Relaxed structures from a DFT study of C on O's site next to Mg on Hf's site in HfZrO4 (Pc)

They can include metastable forms and reference structures, such as a clean host or a free molecule. Learned potentials proposed many of the starting structures, and made any amorphous part.

A periodic cell (CHf23MgO95Zr24, charge +2), relaxed in HSE06:
144
Lattice="-5.2703 -10.0914 5.0721 -5.2277 5.0457 -10.1443 5.2845 -5.0457 -10.1443" pbc="T T T"
Zr -0.11 -1.195 -17.718
O -1.372 -4.867 -16.474
O -1.402 0.172 -16.464
O -0.702 -2.205 -15.942
Hf -2.397 -6.235 -15.177
Hf 0.223 -3.863 -15.224
Hf -2.438 -1.185 -15.218
O -1.172 0.178 -13.951
O -3.759 -5.215 -13.925
O -1.143 -4.861 -13.944
O -3.792 -0.176 -13.938
O -4.486 -7.891 -13.401
O -1.808 -7.245 -13.359
O -4.478 -2.868 -13.425
O 0.748 -2.88 -13.422
O -1.897 -2.21 -13.441
Zr -0.032 -6.215 -12.762
Zr -2.738 -8.934 -12.671
Zr -5.375 -6.223 -12.67
Zr 2.516 -3.863 -12.674
Zr -0.137 -1.196 -12.69
Zr -2.749 1.179 -12.666
Zr -2.717 -3.888 -12.632
O -4.05 -10.249 -11.393
O -1.452 -9.997 -11.435
O -4.026 -5.223 -11.38
O 1.305 -5.242 -11.412
O -1.345 -5.101 -11.374
O 3.945 -4.794 -11.405
O -4.007 -0.196 -11.4
O -1.384 0.155 -11.404
O -5.934 -7.236 -10.874
O -3.316 -2.885 -10.855
O -0.736 -2.269 -10.918
O -5.951 -2.169 -10.879
O -3.376 2.206 -10.874
O -3.204 -7.902 -10.844
O 1.945 -2.868 -10.849
O -0.018 -7.436 -10.724
Hf -5.064 1.173 -10.154
Hf -2.467 -11.283 -10.121
Mg 0.011 -9.48 -10.143
Hf -5.067 -8.915 -10.129
Hf 2.928 -6.055 -10.067
Hf -5.09 -3.851 -10.143
Hf 0.223 -3.862 -10.132
Hf -2.439 -1.181 -10.139
Hf -2.539 -6.192 -10.035
C 0.996 -7.356 -9.938
O -3.85 -10.289 -8.875
O -3.835 -5.2 -8.863
O -6.441 -4.868 -8.866
O -1.201 -4.835 -8.866
O -3.827 -0.179 -8.89
O -6.446 0.183 -8.883
O -1.186 0.173 -8.888
O -1.268 -9.977 -8.808
O 1.434 -5.175 -8.821
O 4.088 -4.828 -8.849
O 0.754 -7.825 -8.741
O -4.494 -7.884 -8.375
O -4.549 2.182 -8.354
O -1.901 -12.314 -8.333
O -7.162 -7.236 -8.348
O -1.863 -7.213 -8.33
O 3.337 -7.229 -8.343
O -4.541 -2.861 -8.333
O 0.709 -2.837 -8.349
O -7.157 -2.182 -8.339
O -1.919 -2.154 -8.327
Zr -0.148 -11.286 -7.579
Zr 2.536 -8.967 -7.602
Zr -2.756 -8.945 -7.625
Zr -5.416 -6.243 -7.589
Zr -8.021 -3.864 -7.604
Zr -2.786 -3.816 -7.588
Zr 2.483 -3.808 -7.552
Zr -5.397 -1.188 -7.605
Zr -0.135 -1.153 -7.599
Zr -2.773 1.177 -7.62
Zr -0.192 -6.119 -7.535
O -4.026 -10.299 -6.337
O 1.245 -10.264 -6.311
O -1.39 -9.894 -6.302
O -9.276 -5.248 -6.318
O -4.032 -5.234 -6.347
O 1.202 -5.185 -6.298
O -6.652 -4.863 -6.321
O -1.402 -4.87 -6.343
O -4.02 -0.191 -6.338
O -1.392 0.209 -6.331
O 1.85 -7.845 -5.945
O -0.691 -12.254 -5.754
O -3.351 -7.922 -5.817
O -5.991 -7.265 -5.817
O -0.711 -7.252 -5.84
O -8.564 -2.858 -5.776
O -3.328 -2.873 -5.779
O 1.913 -2.828 -5.777
O -5.943 -2.176 -5.768
O -0.713 -2.185 -5.805
O -3.348 2.19 -5.821
Hf 0.232 -13.931 -5.064
Hf -2.438 -11.258 -5.056
Hf -5.072 -8.929 -5.072
Hf 0.192 -8.93 -5.058
Hf -2.456 -6.277 -5.109
Hf -7.701 -6.225 -5.059
Hf -5.081 -3.885 -5.076
Hf -2.429 -1.177 -5.08
Hf 0.194 -3.829 -5.039
O -3.825 -5.273 -3.86
O -3.82 -10.26 -3.802
O -1.182 -9.906 -3.79
O -9.078 -5.232 -3.794
O -6.434 -4.876 -3.804
O -1.198 -4.892 -3.838
O -3.823 -0.194 -3.817
O -1.199 0.149 -3.807
O -4.55 -7.912 -3.27
O -7.164 -7.237 -3.268
O -1.906 -7.228 -3.29
O -1.927 -2.204 -3.264
O -1.924 -12.249 -3.242
O -4.481 -2.898 -3.239
O 0.697 -2.872 -3.243
Zr -2.723 -3.993 -2.68
Zr -2.786 -8.898 -2.526
Zr -0.13 -6.251 -2.534
Zr -5.404 -6.229 -2.515
Zr -0.164 -1.177 -2.526
O -4.035 -10.26 -1.252
O -3.944 -5.128 -1.305
O -1.402 -4.832 -1.28
O -1.41 -9.89 -1.248
O -3.356 -7.877 -0.725
O -5.939 -7.193 -0.672
O -0.909 -2.238 -0.744
Hf -2.449 -11.241 0.012
Hf -5.083 -8.907 0.02
Hf -2.476 -6.193 -0.004
O -3.839 -10.279 1.273
O -3.853 -5.254 1.306
O -4.569 -7.939 1.843

A periodic cell (CHf23MgO95Zr24, charge -1, net moment 1 μB), relaxed in HSE06:
144
Lattice="-5.2703 -10.0914 5.0721 -5.2277 5.0457 -10.1443 5.2845 -5.0457 -10.1443" pbc="T T T"
Zr 0.028 -1.218 -17.791
O -1.441 -4.954 -16.529
O -1.378 -0.023 -16.462
C 1.423 -2.506 -16.117
O 0.038 -2.409 -16.019
O -3.187 -2.848 -15.931
Hf -2.411 -6.215 -15.209
Hf -2.519 -1.125 -15.134
Mg 0.205 -4.105 -14.967
O -1.186 0.183 -13.958
O -3.808 -5.228 -13.949
O -1.226 -4.914 -13.911
O -3.823 -0.161 -13.946
O -4.505 -7.897 -13.436
O -1.88 -7.245 -13.404
O -4.484 -2.846 -13.442
O -1.872 -2.184 -13.447
O 0.717 -2.925 -13.199
Zr -2.746 -8.889 -12.659
Zr -5.373 -6.232 -12.681
Zr -0.124 -6.219 -12.663
Zr -2.726 -3.888 -12.692
Zr 2.466 -3.863 -12.667
Zr -0.114 -1.218 -12.665
Zr -2.74 1.203 -12.682
O -4.036 -10.125 -11.416
O -1.366 -9.888 -11.401
O 1.256 -5.25 -11.352
O -4.012 -5.22 -11.404
O -1.372 -4.853 -11.383
O 3.876 -4.868 -11.397
O -4.006 -0.209 -11.434
O -1.388 0.181 -11.416
O -5.977 -7.281 -10.906
O -3.315 -2.855 -10.871
O -5.969 -2.213 -10.897
O -3.319 2.191 -10.94
O -3.32 -7.853 -10.848
O -0.687 -7.227 -10.837
O 1.973 -2.879 -10.792
O -0.686 -2.18 -10.827
Hf -5.07 1.142 -10.216
Hf -2.403 -11.219 -10.102
Hf -5.064 -8.902 -10.117
Hf 0.215 -8.905 -10.135
Hf -2.415 -6.204 -10.124
Hf 2.852 -6.223 -10.113
Hf -5.044 -3.856 -10.133
Hf 0.222 -3.861 -10.126
Hf -2.425 -1.169 -10.138
O -3.823 -10.268 -8.86
O -1.173 -9.877 -8.851
O -3.803 -5.215 -8.87
O -6.433 -4.874 -8.89
O -1.161 -4.857 -8.862
O 4.111 -4.858 -8.869
O -3.818 -0.175 -8.894
O -1.152 0.145 -8.908
O -6.429 0.171 -8.908
O 1.478 -5.231 -8.837
O -4.524 2.191 -8.561
O -7.153 -7.218 -8.359
O -7.16 -2.197 -8.363
O -1.907 -12.257 -8.328
O -4.532 -7.903 -8.332
O 0.739 -7.904 -8.326
O -1.91 -7.209 -8.308
O 3.412 -7.238 -8.309
O -4.543 -2.858 -8.331
O 0.737 -2.878 -8.301
O -1.915 -2.18 -8.33
Zr -0.137 -11.273 -7.589
Zr -2.77 -8.903 -7.584
Zr 2.526 -8.924 -7.612
Zr -5.393 -6.213 -7.604
Zr -0.132 -6.225 -7.603
Zr -8.029 -3.855 -7.613
Zr 2.522 -3.888 -7.576
Zr -2.777 -3.847 -7.591
Zr -0.152 -1.178 -7.617
Zr -5.386 -1.14 -7.56
Zr -2.876 1.234 -7.603
O -4.022 -10.282 -6.318
O 1.203 -10.246 -6.327
O -1.404 -9.904 -6.32
O -9.29 -5.234 -6.339
O -4.031 -5.231 -6.324
O 1.199 -5.215 -6.308
O -6.659 -4.867 -6.341
O -1.411 -4.858 -6.327
O -3.992 -0.173 -6.324
O -1.411 0.22 -6.348
O -0.697 -12.274 -5.79
O -3.328 -7.902 -5.79
O -5.959 -7.247 -5.825
O -0.675 -7.229 -5.787
O -3.336 -2.862 -5.781
O 1.939 -2.886 -5.771
O -8.598 -2.848 -5.828
O -5.958 -2.205 -5.778
O -0.718 -2.166 -5.807
Hf 0.188 -13.961 -5.079
Hf -2.437 -11.271 -5.055
Hf -5.08 -8.926 -5.068
Hf 0.194 -8.918 -5.068
Hf -7.694 -6.239 -5.09
Hf -2.444 -6.218 -5.072
Hf -5.073 -3.87 -5.054
Hf 0.148 -3.834 -5.075
Hf -2.478 -1.134 -5.091
O -3.805 -10.268 -3.797
O -1.177 -9.907 -3.805
O -9.039 -5.218 -3.813
O -3.813 -5.24 -3.8
O -6.44 -4.884 -3.809
O -1.194 -4.876 -3.809
O -1.213 0.182 -3.814
O -3.817 -0.258 -3.737
O -4.547 -7.916 -3.269
O -7.147 -7.252 -3.333
O -1.916 -7.243 -3.282
O 0.704 -2.86 -3.282
O -1.916 -2.202 -3.294
O -1.917 -12.272 -3.248
O -4.564 -2.899 -3.231
Zr -2.786 -8.912 -2.528
Zr -5.426 -6.236 -2.539
Zr -0.173 -6.248 -2.539
Zr -2.789 -3.852 -2.533
Zr -0.176 -1.182 -2.541
O -4.044 -10.289 -1.261
O -1.416 -9.919 -1.261
O -1.43 -4.893 -1.281
O -4.057 -5.247 -1.25
O -6.097 -7.284 -0.753
O -0.745 -2.213 -0.775
O -3.393 -7.896 -0.739
O -3.334 -2.868 -0.7
Hf -2.464 -11.264 -0.004
Hf -5.11 -8.933 -0.012
Hf -2.468 -6.232 0.008
O -3.844 -10.267 1.255
O -3.837 -5.236 1.271
O -4.579 -7.908 1.784

A periodic cell (CHf23MgO95Zr24, charge -2), relaxed in HSE06:
144
Lattice="-5.2703 -10.0914 5.0721 -5.2277 5.0457 -10.1443 5.2845 -5.0457 -10.1443" pbc="T T T"
Zr 0.042 -1.225 -17.708
O -1.425 -4.951 -16.54
O -1.387 0.057 -16.46
C 1.358 -2.524 -16.117
O -3.187 -2.852 -15.923
O -0.107 -2.282 -15.911
Hf -2.399 -6.21 -15.218
Hf -2.464 -1.134 -15.154
Mg 0.229 -4.085 -15.034
O -3.791 -5.22 -13.953
O -3.798 -0.177 -13.963
O -1.177 0.189 -13.953
O -1.207 -4.897 -13.932
O -4.5 -7.876 -13.443
O -1.873 -7.229 -13.413
O -4.488 -2.853 -13.43
O -1.879 -2.17 -13.43
O 0.723 -2.925 -13.172
Zr -2.743 -8.872 -12.657
Zr -5.363 -6.219 -12.681
Zr -0.114 -6.201 -12.681
Zr -2.716 -3.876 -12.693
Zr 2.473 -3.865 -12.673
Zr -0.115 -1.22 -12.661
Zr -2.737 1.193 -12.69
O -4.053 -10.049 -11.413
O -1.387 -9.896 -11.399
O 1.262 -5.253 -11.358
O -4.005 -5.203 -11.409
O -1.364 -4.851 -11.395
O 3.877 -4.874 -11.398
O -4.004 -0.207 -11.437
O -1.392 0.185 -11.418
O -3.326 2.198 -10.96
O -5.966 -7.242 -10.896
O -3.311 -2.846 -10.858
O -5.97 -2.208 -10.893
O -3.319 -7.82 -10.847
O -0.684 -7.227 -10.847
O 1.985 -2.884 -10.782
O -0.692 -2.185 -10.833
Hf -5.057 1.14 -10.206
Hf -2.473 -11.228 -10.135
Hf -5.075 -8.87 -10.107
Hf 0.202 -8.907 -10.135
Hf -2.406 -6.192 -10.126
Hf 2.864 -6.226 -10.104
Hf -5.039 -3.851 -10.135
Hf 0.227 -3.856 -10.138
Hf -2.423 -1.148 -10.107
O -3.827 -10.257 -8.859
O -3.801 -5.217 -8.873
O -6.435 -4.869 -8.888
O -1.155 -4.852 -8.867
O 4.109 -4.852 -8.868
O -3.829 -0.151 -8.88
O -1.084 0.077 -8.941
O -6.442 0.178 -8.918
O -1.172 -9.859 -8.841
O 1.474 -5.233 -8.847
O -4.539 2.227 -8.577
O -7.149 -7.226 -8.374
O -7.172 -2.202 -8.375
O -1.921 -12.252 -8.345
O -4.524 -7.895 -8.318
O 0.741 -7.904 -8.325
O -1.905 -7.202 -8.31
O 3.404 -7.226 -8.283
O -4.544 -2.873 -8.326
O 0.737 -2.876 -8.314
O -1.922 -2.191 -8.315
Zr -0.15 -11.269 -7.603
Zr -2.761 -8.903 -7.587
Zr 2.526 -8.922 -7.615
Zr -5.402 -6.212 -7.601
Zr -0.124 -6.223 -7.606
Zr -8.036 -3.855 -7.604
Zr -2.772 -3.857 -7.587
Zr 2.524 -3.886 -7.595
Zr -5.389 -1.153 -7.584
Zr -0.147 -1.18 -7.614
Zr -2.987 1.318 -7.434
O -4.017 -10.287 -6.315
O 1.208 -10.248 -6.334
O -1.399 -9.905 -6.317
O -9.299 -5.233 -6.331
O -4.033 -5.247 -6.326
O 1.216 -5.221 -6.319
O -6.669 -4.881 -6.336
O -1.401 -4.871 -6.333
O -3.989 -0.313 -6.331
O -1.413 0.206 -6.345
O -0.697 -12.28 -5.801
O -3.312 -7.908 -5.784
O -5.958 -7.253 -5.828
O -0.667 -7.231 -5.788
O -3.315 -2.914 -5.752
O 1.939 -2.871 -5.785
O -8.598 -2.844 -5.829
O -5.966 -2.228 -5.792
O -0.715 -2.184 -5.803
Hf 0.187 -13.966 -5.069
Hf -2.428 -11.271 -5.053
Hf -5.078 -8.933 -5.065
Hf 0.206 -8.916 -5.07
Hf -7.7 -6.258 -5.066
Hf -2.44 -6.22 -5.072
Hf -5.071 -3.879 -5.054
Hf 0.166 -3.847 -5.082
Hf -2.474 -1.159 -5.095
O -3.772 -10.262 -3.791
O -1.16 -9.905 -3.806
O -9.026 -5.201 -3.798
O -3.808 -5.245 -3.797
O -6.433 -4.883 -3.803
O -1.181 -4.88 -3.815
O -1.208 0.171 -3.811
O -3.808 -0.249 -3.748
O -4.541 -7.917 -3.272
O -7.139 -7.269 -3.34
O -1.91 -7.24 -3.282
O 0.707 -2.869 -3.291
O -1.916 -2.208 -3.281
O -1.906 -12.264 -3.244
O -4.564 -2.893 -3.235
Zr -2.782 -8.906 -2.53
Zr -5.447 -6.253 -2.541
Zr -0.163 -6.246 -2.541
Zr -2.793 -3.855 -2.53
Zr -0.173 -1.191 -2.535
O -4.045 -10.282 -1.257
O -1.416 -9.903 -1.26
O -1.432 -4.897 -1.288
O -4.073 -5.247 -1.25
O -6.145 -7.303 -0.77
O -0.749 -2.221 -0.777
O -3.412 -7.885 -0.747
O -3.332 -2.875 -0.691
Hf -2.466 -11.255 -0.006
Hf -5.127 -8.935 -0.016
Hf -2.477 -6.228 0
O -3.845 -10.268 1.26
O -3.842 -5.237 1.268
O -4.589 -7.907 1.777

A periodic cell (CHf23MgO95Zr24, charge +2), relaxed in DD-r2SCAN (20.5% exact exchange):
144
Lattice="-5.2573 -10.0683 5.0593 -5.2122 5.0342 -10.1186 5.2723 -5.0342 -10.1186" pbc="T T T"
Zr -0.104 -1.19 -17.675
O -1.357 -4.851 -16.433
O -1.384 0.176 -16.423
O -0.694 -2.196 -15.892
Hf 0.226 -3.856 -15.186
Hf -2.427 -1.178 -15.181
Hf -2.388 -6.216 -15.141
O -3.753 -5.21 -13.893
O -1.144 -4.842 -13.911
O -3.785 -0.182 -13.906
O -1.172 0.186 -13.919
O -4.48 -7.885 -13.355
O -4.469 -2.872 -13.381
O 0.741 -2.884 -13.378
O -1.896 -2.194 -13.399
O -1.811 -7.217 -13.315
Zr -0.032 -6.201 -12.729
Zr -0.132 -1.191 -12.659
Zr -2.727 -8.915 -12.639
Zr -5.356 -6.206 -12.638
Zr -2.705 -3.88 -12.599
Zr 2.514 -3.855 -12.644
Zr -2.737 1.175 -12.635
O -4.028 -10.231 -11.364
O -1.437 -9.971 -11.405
O -4.002 -5.216 -11.35
O 1.312 -5.235 -11.383
O 3.943 -4.783 -11.375
O -3.985 -0.198 -11.371
O -1.37 0.159 -11.375
O -1.329 -5.077 -11.342
O -0.728 -2.259 -10.879
O -3.19 -7.89 -10.803
O -5.911 -7.215 -10.834
O -3.301 -2.881 -10.815
O 1.947 -2.867 -10.809
O -5.927 -2.161 -10.836
O -3.361 2.199 -10.835
O -0.041 -7.407 -10.684
Hf -2.457 -11.254 -10.097
Mg 0.015 -9.459 -10.117
Hf -5.05 -8.897 -10.104
Hf 0.223 -3.856 -10.107
Hf -5.071 -3.846 -10.116
Hf -2.428 -1.175 -10.114
Hf -5.047 1.167 -10.129
Hf -2.521 -6.179 -10.012
Hf 2.92 -6.041 -10.046
C 0.985 -7.347 -9.915
O -3.843 -10.272 -8.855
O -3.821 -0.186 -8.87
O -6.433 0.189 -8.865
O -1.186 0.18 -8.868
O -1.265 -9.946 -8.791
O -3.823 -5.198 -8.844
O 1.428 -5.172 -8.803
O -6.426 -4.85 -8.847
O -1.197 -4.822 -8.844
O 4.072 -4.811 -8.832
O 0.751 -7.814 -8.717
O -1.902 -12.272 -8.3
O -4.488 -7.878 -8.343
O -7.147 -7.207 -8.316
O -1.86 -7.189 -8.297
O 3.323 -7.203 -8.317
O -4.534 -2.868 -8.299
O 0.703 -2.842 -8.318
O -7.143 -2.166 -8.307
O -1.917 -2.14 -8.296
O -4.542 2.167 -8.324
Zr -0.144 -11.259 -7.561
Zr -2.746 -8.926 -7.604
Zr 2.531 -8.945 -7.586
Zr -5.396 -6.227 -7.57
Zr -7.996 -3.857 -7.585
Zr -2.772 -3.811 -7.568
Zr -5.378 -1.184 -7.586
Zr -0.13 -1.149 -7.58
Zr -2.761 1.174 -7.601
Zr -0.182 -6.11 -7.513
Zr 2.481 -3.8 -7.535
O -4.006 -10.279 -6.32
O 1.252 -10.243 -6.295
O -1.376 -9.869 -6.287
O -9.242 -5.238 -6.302
O -4.01 -5.226 -6.328
O 1.211 -5.175 -6.283
O -1.386 -4.854 -6.324
O -6.623 -4.847 -6.305
O -3.999 -0.193 -6.322
O -1.377 0.213 -6.316
O 1.845 -7.826 -5.924
O -3.336 -7.907 -5.788
O -5.969 -7.244 -5.791
O -0.705 -7.232 -5.81
O -3.312 -2.871 -5.751
O 1.915 -2.825 -5.751
O -0.705 -2.175 -5.777
O -3.334 2.182 -5.794
O -0.683 -12.223 -5.726
O -8.536 -2.854 -5.749
O -5.92 -2.166 -5.739
Hf 0.232 -13.901 -5.05
Hf -5.057 -8.91 -5.059
Hf -2.448 -6.257 -5.093
Hf -5.065 -3.877 -5.063
Hf -2.422 -1.17 -5.069
Hf -2.431 -11.231 -5.044
Hf 0.193 -8.911 -5.044
Hf -7.678 -6.208 -5.047
Hf 0.195 -3.824 -5.028
O -3.815 -10.244 -3.796
O -1.184 -9.875 -3.783
O -3.819 -5.265 -3.848
O -9.06 -5.228 -3.787
O -6.422 -4.856 -3.797
O -1.198 -4.873 -3.831
O -3.818 -0.198 -3.812
O -1.2 0.158 -3.8
O -4.544 -7.903 -3.251
O -7.15 -7.21 -3.251
O -1.906 -7.2 -3.27
O -1.924 -12.209 -3.224
O -4.477 -2.899 -3.221
O 0.688 -2.877 -3.226
O -1.929 -2.185 -3.247
Zr -2.714 -3.977 -2.669
Zr -2.775 -8.88 -2.52
Zr -5.386 -6.211 -2.508
Zr -0.127 -6.235 -2.528
Zr -0.159 -1.172 -2.522
O -3.928 -5.113 -1.295
O -1.389 -4.821 -1.277
O -4.014 -10.239 -1.249
O -1.396 -9.864 -1.245
O -3.343 -7.861 -0.713
O -5.92 -7.173 -0.658
O -0.903 -2.234 -0.734
Hf -2.441 -11.214 0.011
Hf -5.069 -8.888 0.019
Hf -2.468 -6.177 -0.003
O -3.834 -10.262 1.267
O -3.85 -5.248 1.3
O -4.564 -7.931 1.848

A periodic cell (CHf23MgO95Zr24, charge -1, net moment 1 μB), relaxed in DD-r2SCAN (20.5% exact exchange):
144
Lattice="-5.2573 -10.0683 5.0593 -5.2122 5.0342 -10.1186 5.2723 -5.0342 -10.1186" pbc="T T T"
Zr 0.029 -1.214 -17.741
O -1.42 -4.933 -16.478
O -1.357 -0.012 -16.415
C 1.432 -2.512 -16.049
O 0.037 -2.395 -15.963
O -3.171 -2.845 -15.873
Hf -2.401 -6.197 -15.169
Hf -2.5 -1.122 -15.096
Mg 0.193 -4.104 -14.944
O -3.803 -5.223 -13.914
O -1.227 -4.895 -13.877
O -3.812 -0.17 -13.914
O -1.184 0.191 -13.922
O -4.497 -7.89 -13.388
O -1.88 -7.215 -13.356
O -4.477 -2.851 -13.393
O -1.872 -2.165 -13.397
O 0.703 -2.934 -13.145
Zr -2.714 -3.88 -12.658
Zr -2.732 -8.87 -12.628
Zr -5.354 -6.215 -12.647
Zr -0.118 -6.2 -12.63
Zr 2.463 -3.855 -12.637
Zr -0.107 -1.214 -12.63
Zr -2.728 1.198 -12.649
O -4.009 -10.11 -11.382
O -1.349 -9.86 -11.37
O -3.988 -5.211 -11.373
O 3.878 -4.85 -11.367
O -1.356 -4.836 -11.352
O -3.983 -0.21 -11.404
O -1.371 0.185 -11.383
O 1.267 -5.242 -11.323
O -5.953 -7.258 -10.863
O -5.946 -2.202 -10.854
O -3.303 2.182 -10.897
O -3.303 -7.84 -10.804
O -0.677 -7.205 -10.793
O -3.299 -2.852 -10.827
O -0.676 -2.167 -10.779
O 1.976 -2.876 -10.749
Hf -5.052 1.141 -10.187
Hf -2.394 -11.186 -10.075
Hf -5.046 -8.885 -10.092
Hf 0.219 -8.885 -10.106
Hf -2.406 -6.187 -10.097
Hf 2.848 -6.204 -10.087
Hf 0.225 -3.854 -10.1
Hf -5.029 -3.849 -10.106
Hf -2.416 -1.164 -10.111
O -6.421 -4.853 -8.867
O -3.815 -0.183 -8.875
O -6.417 0.181 -8.884
O -1.159 0.159 -8.882
O -3.817 -10.25 -8.837
O -1.173 -9.845 -8.828
O -3.797 -5.21 -8.848
O 1.469 -5.224 -8.818
O -1.163 -4.836 -8.841
O 4.095 -4.84 -8.845
O -4.516 2.178 -8.525
O -1.908 -12.215 -8.291
O -4.525 -7.895 -8.298
O 0.733 -7.896 -8.29
O -7.139 -7.189 -8.325
O -1.91 -7.179 -8.273
O 3.398 -7.208 -8.274
O -4.536 -2.863 -8.297
O 0.73 -2.881 -8.266
O -7.145 -2.179 -8.328
O -1.916 -2.16 -8.294
Zr -0.132 -11.245 -7.567
Zr -2.759 -8.882 -7.563
Zr 2.524 -8.904 -7.589
Zr -5.374 -6.198 -7.583
Zr -0.127 -6.207 -7.582
Zr 2.518 -3.878 -7.556
Zr -8.004 -3.847 -7.591
Zr -2.765 -3.84 -7.571
Zr -0.148 -1.173 -7.596
Zr -2.86 1.222 -7.588
Zr -5.369 -1.137 -7.541
O -3.999 -10.261 -6.298
O 1.214 -10.225 -6.308
O -1.388 -9.876 -6.301
O -9.253 -5.225 -6.32
O -4.008 -5.222 -6.306
O 1.21 -5.206 -6.292
O -6.629 -4.851 -6.321
O -1.394 -4.842 -6.308
O -3.971 -0.178 -6.31
O -1.397 0.224 -6.327
O -0.688 -12.239 -5.758
O -3.313 -7.887 -5.759
O -5.937 -7.225 -5.795
O -0.667 -7.207 -5.757
O -8.569 -2.845 -5.797
O -0.708 -2.156 -5.776
O -3.32 -2.86 -5.75
O 1.941 -2.882 -5.741
O -5.937 -2.196 -5.749
Hf 0.191 -13.93 -5.063
Hf -5.065 -8.907 -5.053
Hf 0.196 -8.898 -5.053
Hf -7.671 -6.221 -5.074
Hf -2.434 -6.2 -5.057
Hf 0.152 -3.829 -5.06
Hf -2.469 -1.13 -5.075
Hf -2.429 -11.242 -5.04
Hf -5.057 -3.863 -5.04
O -3.803 -10.251 -3.788
O -1.181 -9.875 -3.795
O -9.021 -5.212 -3.804
O -3.808 -5.234 -3.79
O -6.429 -4.863 -3.799
O -1.195 -4.856 -3.8
O -1.215 0.19 -3.805
O -3.815 -0.26 -3.736
O -7.134 -7.223 -3.312
O -1.917 -7.213 -3.261
O 0.696 -2.865 -3.26
O -1.917 -2.184 -3.271
O -1.918 -12.231 -3.226
O -4.54 -7.908 -3.247
O -4.558 -2.901 -3.21
Zr -2.775 -8.893 -2.521
Zr -5.408 -6.219 -2.53
Zr -0.168 -6.231 -2.531
Zr -2.778 -3.845 -2.524
Zr -0.171 -1.176 -2.533
O -4.023 -10.267 -1.255
O -1.401 -9.891 -1.254
O -1.415 -4.877 -1.275
O -4.034 -5.236 -1.244
O -0.737 -2.201 -0.758
O -3.377 -7.881 -0.722
O -6.072 -7.261 -0.734
O -3.319 -2.865 -0.682
Hf -2.455 -11.235 -0.002
Hf -5.094 -8.913 -0.009
Hf -2.459 -6.214 0.009
O -3.84 -10.251 1.252
O -3.832 -5.23 1.269
O -4.573 -7.901 1.794
